DFT results

1. bismuth monochloride in C2/m, no. 12: r²SCAN+rVV10 distance between the nearest bismuth and chlorine atoms 2.77 Å, shortest Bi–Bi distance 3.00 Å
2. intermetallic FePd₉Ag₂ in P4/mmm, no. 123: r²SCAN saturation magnetic polarisation J_s 0.36 T, spin polarization at E_F -41 %
3. lithium silver copper bromide LiAgCu₂Br₄ in I-42m, no. 121: r²SCAN+rVV10 electron DOS effective mass 0.27 mₑ, effective density of states at the conduction band edge at 300 K 3.6e+18 cm⁻³, spacing of the two lowest CBs 2.17 eV, m_h 2.1 mₑ, m_h* (DOS) 4.4 mₑ, N_V (300 K) 2.3e+20 cm⁻³
4. intermetallic CaScAg₄ in Cmmm, no. 65: r²SCAN shortest Ag–Ag distance 2.91 Å, distance between the nearest scandium and silver atoms 2.97 Å, distance between the nearest calcium and silver atoms 2.98 Å